First-principles data

At the optB88-vdW//r2SCAN+rVV10 level, the reaction Si(OH)(OtBu)3 → Si(OtBu)3* + OH* (Si(OH)(OtBu)3 = tris(tert-butoxy)(hydroxy)silane) on clean (0001) facet of Ru (surface cell area 1.01 nm²) (remark: not checked against measurements) shows a reaction energy to the adsorbed products relative to the separated reactants (annealed surface) of -1.70 eV.